Simulation summary

SnPtSe4 in P-3m1, -1% biaxial strain in the (0001) plane by rVV10 → density of states within about 0.2 eV of the Fermi level 0.165 states/eV per atom, energy relative to the unstrained cell 1.728 meV/atom, mean in-plane stress, positive in tension -1.187 GPa
NbSeTe in P-6m2 by LDA → density of states within about 0.2 eV of the Fermi level 1.076 states/eV per atom
MnFeAs in P-62m by PBE (remark: doubtful) → density of states within about 0.2 eV of the Fermi level 0.437 states/eV per atom, spin polarisation near the Fermi level -27.59 %
Ti2Sn in P63/mmc by LDA (remark: doubtful) → density of states within about 0.2 eV of the Fermi level 0.636 states/eV per atom
ordered CoGe0.5Si0.5 in Pmn21, on the lattice of Pt2GeSi by r²SCAN → density of states within about 0.2 eV of the Fermi level 0.811 states/eV per atom
NiCu in Cmmm by vdW-DF-C09 (remark: doubtful: the k-mesh, or the interpolation on it, may be too coarse) → density of states within about 0.2 eV of the Fermi level 0.876 states/eV per atom, mean Fermi velocity 3.286 10⁵ m/s
HfSnSe2Te2, two-dimensional (2D) nanosheet, +4% uniaxial strain in its plane, at right angles to a shortest lattice vector, other dimensions held by PBE → density of states within about 0.2 eV of the Fermi level 0.202 states/eV per atom, energy relative to the unstrained cell 6.401 meV/atom, uniaxial stress, positive in tension 0.381 N/m
Zr3C2 in P63/mmc by LDA → density of states within about 0.2 eV of the Fermi level 0.255 states/eV per atom
Cu6PtGa in P4/mmm, -2% biaxial strain in the (110) plane by PBE → density of states within about 0.2 eV of the Fermi level 0.356 states/eV per atom, energy relative to the unstrained cell 7.259 meV/atom, mean in-plane stress, positive in tension -4.327 GPa
TaVS5 in I4mm, on the lattice of TaNbS5 by LDA → density of states within about 0.2 eV of the Fermi level 0.623 states/eV per atom, largest spin moment on one atom 0.000 μB
MnFePt3Ni3 in Pmm2 by PBEsol → density of states within about 0.2 eV of the Fermi level 0.722 states/eV per atom, spin polarisation near the Fermi level -21.92 %, largest spin moment on one atom 3.502 μB
Pt2Ru3 in I4/mmm, +0.8% biaxial strain in the (001) plane by PBE → density of states within about 0.2 eV of the Fermi level 1.176 states/eV per atom, energy relative to the unstrained cell 2.596 meV/atom, mean in-plane stress, positive in tension 3.543 GPa
Rb2AuInI6 in P4/mmm by LDA → density of states within about 0.2 eV of the Fermi level 0.118 states/eV per atom
MnZn3 in P-6m2 by PBE (remark: not the ground state) → density of states within about 0.2 eV of the Fermi level 0.592 states/eV per atom, mean Fermi velocity 4.164 10⁵ m/s, spin polarisation near the Fermi level -12.85 %, largest spin moment on one atom 2.500 μB, energy relative to the P63/mmc structure 76.29 meV/atom [measured: MnZn3 (α): ordered moment = 2.5 μB (for Mn, neutron diffraction)]
CaCuOSe in Pmmm, on the lattice of CaCuOS by PBEsol → density of states within about 0.2 eV of the Fermi level 0.253 states/eV per atom, mean Fermi velocity 6.044 10⁵ m/s
MnAl in Pm-3m, +3% shear strain between [110] and [001] by LDA → density of states within about 0.2 eV of the Fermi level 1.052 states/eV per atom, mean Fermi velocity 2.722 10⁵ m/s, spin polarisation near the Fermi level -81.25 %, largest spin moment on one atom 1.691 μB, energy relative to the unstrained cell 4.238 meV/atom, shear stress 3.809 GPa [measured: unstrained MnAl (τ, P4/mmm): ordered moment = 1.94 μB (for Mn)]